compound; symmetry; system; functional; electronic density of states near the Fermi level (within about 0.4 eV) [states/eV per atom]
La4Ir3Cu; Pmm2, No. 25; neutral vacant Ir site (VIr) (site 3 of 3), 32-atom supercell; r2SCAN+D3(BJ)-ATM; 0.598